TiNb2Mn3 (P4/mmm) (uniaxial strain ε = +2.4% along [001]) was studied in PBEsol+DMFT, where its calculated band gap equals 0.0 eV. Within DFT (LDA), Al2TeO6 (P-31m) (+1.5% biaxial strain in the (11-20) plane) is found to have a hole effective mass (harmonic mean over directions) of 0.887 m₀.